1. α-LiBi, pressurized to 4 GPa: PBEsol (remark: doubtful) electronic density of states near the Fermi level (within about 0.2 eV) 0.297 states/eV per atom
2. Mg3PAs (space group Pmm2): LDA bulk modulus 53 GPa
3. tetragonal NbTaB2 (space group P4/mmm): PBE elastic Debye temperature θD 574.9 K
4. monoclinic Ge5HfN8 (space group Pm): r2SCAN calculated Eg (direct) 1.962 eV
5. rhombohedral IrCo (space group R-3m), uniaxially strained by +1.6% along [11-20]: LDA (remark: not the ground state) magnetic moment 0.70 μB/atom
6. monoclinic Cu4In3AlO8 (space group P2/m), pressurized to 2 GPa: WC (remark: doubtful) hole effective mass (harmonic mean over directions) 1.465 m_0
7. rhombohedral Cu5MnF8 (space group R-3m): PBE+U lattice parameter along the a axis 6.268 angstrom, lattice parameter c 16.48 angstrom
8. tetragonal BaAuTeF (space group P4/nmm): PBE+D3(BJ) calculated Eg (direct) 0.735 eV
9. rhombohedral scandium aluminate (space group R32), R32 atomic arrangement with 88% mixed pairs: MACE-MPA-0 (machine-learned potential) VRH shear modulus G 90.78 GPa, Hill Young's modulus EH 235.8 GPa, C11 354.0 GPa, C12 158.1 GPa, C13 104.3 GPa, C33 324.3 GPa [experimental value: ScAlO3 (perovskite, Pnma): shear modulus = 140 GPa (isotropic aggregate value)]
10. trigonal La2YScO6 (space group P3m1): PBE lattice parameter along the a axis 3.769 angstrom, lattice parameter c 11.93 angstrom, calculated density 5.744 g/cm3, average nearest-neighbor distance ⟨dNN⟩ 2.264 angstrom
11. trigonal ZrSnSSe3 (space group P3m1), (0001) plane strained biaxially by +1.2%: HSE06@PBE calculated E_gap 1.34 eV
12. orthorhombic AuCuSn8 (space group C222), uniaxially strained by -1% along [010]: SevenNet-0 (machine-learned potential) total energy per atom referenced to zero strain 0.208 meV atom⁻¹, uniaxial tensile stress (negative in compression) -0.250 GPa
13. monoclinic TiMoN (space group P21/c): r2SCAN electronic density of states near the Fermi level (within about 0.4 eV) 0.617 states/eV per atom
14. Li3AlAs2Mo2O14 (space group P-1): r2SCAN formation energy -2.15 eV per atom
15. monoclinic In2SeS (space group Pm), (001) plane strained biaxially by -2.4%: PBE+D3(BJ) atomic volume 26.9 Å³/atom
16. hexagonal HfZrN2 (space group P-6m2), P-6m2 atomic arrangement with 50% mixed pairs: PET-OMAD-S (machine-learned potential) atomic volume 11.5 Å³/atom
17. rhombohedral MnTi2SnO6 (space group R3): CHGNet 0.3.0 (machine-learned potential) bulk modulus 113 GPa
18. orthorhombic Pt3Hg3Ga2 (space group Pmm2): PET-OMat-S (machine-learned potential) (remark: doubtful: it relaxed to a cell whose proportions differ from the given one's by over 8%; without LO-TO splitting) maximum zone-center phonon frequency (no LO-TO splitting) 253 cm^-1
19. CsCl-type CsBr (space group Pm-3m), +2.4% biaxial strain in the (110) plane, other dimensions held: LDA lowest zone-center optical phonon frequency (negative if imaginary) 66.89 cm^-1
20. trigonal Ga2AlAs3 (space group P3m1), (10-10) plane strained biaxially by -0.8%: GFN1-xTB (tight binding) total energy per atom referenced to zero strain 1.024 meV atom⁻¹, mean biaxial stress (tension positive) -0.902 GPa
21. rhombohedral Ti2NP (space group R-3m): PET-OMat-S (machine-learned potential) lowest zone-center optical phonon frequency (negative if imaginary) 209.8 cm^-1
22. tetragonal aluminum tantalate (space group P-4m2): GW (G0W0 from LDA) calculated Eg (direct) 4.926 eV
23. orthorhombic Ge2N2O (space group Cmc21), (001) plane strained biaxially by +1.6%: HSE06@PBE calculated E_gap 4.11 eV
24. orthorhombic Ti2V2Si3Hf (space group Pmmm): PET-OMat-S (machine-learned potential) atomic volume 14.9 Å³/atom